Simulation summary

Q: What does HISS give for the C-Zn pair (C_{i}–Zn_{Si}) in diamond cubic Si (overall spin moment 1 μB when the defect charge is +1, 0 μB when it is 0) (remark: it has rearranged away from the named sites; the same atoms are lower as another defect; such barriers missed their lab check, and real ones can be far lower)?
A: The electron capture barrier from Marcus theory (initial charge state +1) is 0.26 eV, the ΔE_b for hole capture, q = 0 (classical, from potential energy curves along the configuration coordinate) is 0.20 eV and the activation barrier for capture of a hole at charge 0, Marcus model is 0.05 eV.